With TASK, we obtain for an O vacancy near the interface of amorphous Al2O3 on amorphous SiO2 (0.5 Å into the amorphous SiO2 from interface 1) (remark: one site in one model; a metastable level in HSE06; the same calculation in HSE06 missed its lab check) a (+1/0) charge transition level above the a-Al₂O₃ VBM of 0.91 eV.